DFT results

## LaYCo₄Au₄As₄ (space group Pm, No. 6), +2% uniaxial deformation along [100]
GGA-PBEsol results
volume: 16.8 Å3/atom

## ZrPdCo₂Si₄ (space group Pm, No. 6), at a pressure of 8 GPa
GGA-PBE results
volume: 13.4 Å3/atom

## InGa₃Al₂N₆ (space group Cm, No. 8), (001)-plane biaxial strain: +0.75%
SevenNet-0 (machine-learned potential) results
volume: 12.1 Å3/atom

## PbSi5 (space group P3m1), -2.4% uniaxial strain along [0001]
GGA-PBEsol results
volume: 22.4 Å3/atom